Simulation summary

## Ca4La4Sb3As in Amm2
HSE06 results
remark: doubtful: it includes the strain energy of another functional's geometry
formation energy: -0.98 eV/atom

## TiSn2NbS8 in P3m1
LDA results
formation energy: -0.88 eV/atom

## Ag3PO4 (silver phosphate) in I-42m
RPA@r2SCAN results
formation energy: -1.18 eV/atom
expt.: Ag3PO4 (P-43n): formation enthalpy -988.31 kJ/mol

## Hg4Ag3 in I4/mmm
PET-OMAD-S (machine-learned potential) results
formation energy: 0.02 eV/atom
expt.: Hg4Ag3 (phase not stated): formation enthalpy -0.7 kcal/mol, or -0.0043 eV/atom

## U2RhCd8 in P4/mmm
PBEsol results
formation energy: 0.23 eV/atom

## WMoCr2C2 in Pm
LDA results
formation energy: -0.13 eV/atom

## Ga2Ge2O7 in C2/c
LDA results
remark: doubtful: it includes the strain energy of another functional's geometry
formation energy: -2.07 eV/atom

## Cs3Rb2CuSbP in R3m
PBEsol+D3(BJ) results
remark: doubtful: it includes the strain energy of another functional's geometry
formation energy: -0.32 eV/atom